DFT results

BaCu4Sb2 (R-3m, no. 166); r²SCAN; real dielectric function ε_1(633 nm) 9.8; imaginary permittivity ε″ at 633 nm 16
Y3Ir3Zn (Cmcm, no. 63); r²SCAN; stiffness coefficient c11 169 GPa; stiffness coefficient c12 94.5 GPa; stiffness coefficient c13 102 GPa; stiffness coefficient c22 173 GPa; stiffness coefficient c23 110 GPa; stiffness coefficient c33 159 GPa